Computed values

When Al3 Ca2 Zn2 in C2/m is calculated with r2SCAN meta-GGA, the reflectance (450 nm) is 61 %, the reflectance (550 nm) is 62 %, the reflectance (633 nm) is 62 % and the reflectance (650 nm) is 62 %. We ran r2SCAN meta-GGA on Pt2 Rh4 V1 in C2/m and found that its reflectance (450 nm) is 75 %, its reflectance (550 nm) is 76 %, its reflectance (633 nm) is 78 % and its reflectance (650 nm) is 78 %.